{"compound": "matlockite-type BaFI(100)", "system": "9.2 Å thick layer", "method": "HSE06@PBE", "theoretical band gap [eV]": 4.58}